Crystal & System & Theory & Remark & Result \\
\hline
Zn2SnO4 (P4122) with Si on 3.12% of the Zn sites (7.7×10²⁰ cm⁻³) & periodic array of neutral dopants, site beside 4 O, at the undoped r2SCAN lattice, site symmetry 2, no spin-orbit coupling & r2SCAN meta-GGA & the same calculation in HSE06 missed its lab check; another form is close in energy, and other methods may prefer it & Fermi level position above the VBM 3.278 eV; blue shift of the absorption edge 1.266 eV; optical (conductivity) effective mass of electrons 0.476 m0; unscreened free-carrier plasma energy 2.11 eV \\
cubic BN (F-43m) containing 5.3×10²¹ cm⁻³ substitutional Sn on B sites (6.25% site fraction) & neutral dopants in a periodic supercell, undoped r2SCAN lattice parameters, without SOC & HSE06 on r²SCAN geometries & this method missed its lab check; the Fermi level is uncertain & Fermi level position above the VBM 6.375 eV \\
In$_2$O$_3$ (space group Ia-3) with 6.25% of the In atoms replaced by Se (1.9×10²¹ cm⁻³) & neutral dopants periodically arranged on sites of symmetry 1 with 6-fold oxygen coordination, undoped lattice constants from r2SCAN, SOC omitted & TASK on r²SCAN geometries & the same calculation in HSE06 missed its lab check; another form is close in energy, and other methods may prefer it & Fermi level position above the VBM 4.174 eV; blue shift of the absorption edge 1.539 eV; optical (conductivity) effective mass of electrons 0.527 m0; unscreened free-carrier plasma energy 2.23 eV \\
heavily O-doped InN (P6₃mc) at a doping level of 4.5×10²⁰ cm⁻³ (1.39% of N replaced) & neutral dopants in a periodic supercell, undoped r2SCAN lattice parameters, without SOC & TASK on r²SCAN geometries & the same calculation in HSE06 missed its lab check & Fermi level position above the VBM 1.720 eV; blue shift of the absorption edge 1.242 eV; optical (conductivity) effective mass of electrons 0.309 m0; unscreened free-carrier plasma energy 1.41 eV \\
MgZnO2 (Pmc21) with Cl on 6.25% of the O sites (2.6×10²¹ cm⁻³) & ordered alloy, periodic array of neutral dopants, site beside 2 Mg and 2 Zn, at the undoped r2SCAN lattice, site symmetry m, no spin-orbit coupling & HSE06 on r²SCAN geometries & this method missed its lab check; another form is close in energy, and other methods may prefer it & Fermi level position above the VBM 5.416 eV; blue shift of the absorption edge 1.600 eV; optical (conductivity) effective mass of electrons 0.550 m0; unscreened free-carrier plasma energy 2.58 eV \\